Simulation summary

| formula | space group | case | theory | remark | result |
|---|---|---|---|---|---|
| a-Ga-Zn-O (cation ratio Ga:Zn = 1:2) | - | Zn atom (neighbours O at 1.90, 1.96 and 2.02 Å; nearest metal Zn at 2.79 Å; 1.71 Å from the defect) with the most spin in its sphere at an O vacancy (charge +1; the missing O was bonded to 4 Zn; nearest metals Zn at 1.7 Å, Zn at 2.1 Å, Zn at 2.1 Å, Zn at 2.6 Å and Zn at 3.2 Å) | r²SCAN | a learned potential made the glass; this form is never the stable one in HSE06 | l = 0 component of the spin population in the atom's PAW augmentation sphere 0.069 electrons; p-orbital spin population in the atom's PAW sphere 0.060 electrons; local d spin magnetization in the PAW sphere 0.002 electrons |
| Sn(NMe2)4 adsorbed on Ru(0001), with a quarter layer of O in hcp hollows (2×2) | - | coverage 0.99 per nm², reacted: split into SnC6H18N3 (on Ru) and C2H6N (on Ru), 1 Sn-N bond opened | r2SCAN+rVV10 | not checked against measurements; other products may be lower | reactive chemisorption energy, gas-phase reference (negative = exothermic) -3.82 eV |
| the gas-phase dissociative electron attachment e⁻ + ZrF(NMe2)2 → ZrF(NMe2)⁻ + NMe2 | - | - | PBE0-D3(BJ)//ωB97X-D3(BJ) | not checked against measurements | thermochemical threshold Eth(0 K) 3.35 eV |
| B4 zinc oxide | - | O vacancy, direction-averaged, q = +2, n_def = 1e20 cm⁻³, carrier-phonon scattering not included | r2SCAN + T-matrix and Boltzmann transport | this method missed its lab check on dopants that give free carriers; the defect's scattering is probably a little low; a lower structure may have been missed; this charge state may not be the stable one | lattice thermal conductivity at 300 K with a boundary scattering length of 20 nm 8.44 W/(m·K); lattice thermal conductivity at 300 K with a boundary scattering length of 100 nm 14.0 W/(m·K); lattice thermal conductivity at 300 K with a boundary scattering length of 1000 nm 20.3 W/(m·K) |
| amorphous oxide with a metal composition of In:Ga:Zn = 4:2:3 | - | Ga atom (bonded to 4 O; 2.86 Å from the defect) at an O vacancy holding one H (charge +1; as H on metal; the missing O was bonded to 1 In, 1 Ga and 2 Zn; nearest metals Zn at 1.9 Å, Zn at 2.0 Å, Ga at 2.9 Å, Ga at 3.0 Å and In at 3.7 Å) | HSE06 on r2SCAN geometries | such values missed their lab check; a learned potential made the glass; includes a lasting rearrangement of the glass | quadrupole interaction constant C_Q of the ⁷¹Ga nucleus 21.4 MHz |
| zincblende gallium phosphide | - | Hf substituting for Ga, charge +1, defect conc. 1E20 cm-3, w/o free-carrier scattering | PBEsol (partly with r2SCAN force constants) + T-matrix and Boltzmann transport | the same calculation in r2SCAN missed its lab check on dopants that give free carriers; the defect's scattering is probably a little low; from a small supercell, whose images affect the defect strongly | phonon thermal conductivity degradation (T = 300 K) 71 %; increase in inverse thermal conductivity at 300 K 25 m K/kW |
| single N-for-O substitution in an amorphous oxide with cation composition In:Ga:Zn = 2:3:1 | - | - | DD-PBE0 | a learned potential made the glass; not checked against measurements, and a related check on crystals missed; a single hole may be bound too weakly | standard deviation over sites of the effective correlation energy U 0.64 eV |
| orthorhombic IrGe | Pnma | r²SCAN meta-GGA geometry, axes labelled c, a, b from longest to shortest | PBEsol + Boltzmann transport with a constant mean free path | the same calculation in r2SCAN missed its lab check; so anisotropic that a polycrystal's value can lie far from the mean | ordinary Hall coefficient R0 at 295 K in a weak field parallel to a (negative for electron-like carriers) 1.36 ×10⁻¹⁰ m³/C; ordinary RH (B ∥ b, B → 0, 295 K) 0.863 ×10⁻¹⁰ m³/C; ordinary Hall resistivity per unit field ρH/B at 295 K for weak B along c (negative for electron-like conduction) 2.11 ×10⁻¹⁰ m³/C; ordinary ⟨RH⟩ (295 K, B → 0, orientation average) 1.45 ×10⁻¹⁰ m³/C |